DFT results

Q: What does LAK on r2SCAN geometries give for a Zn atom (bonded to 4 O at 1.93 to 2.01 Å) in low-density a-InGaZnO4 (ρ = 5.53 g/cm³) (no defects, quench #4) (remark: such values missed their lab check; a learned potential made the glass)?
A: The ⁶⁷Zn quadrupolar coupling constant C_Q is -17.5 MHz.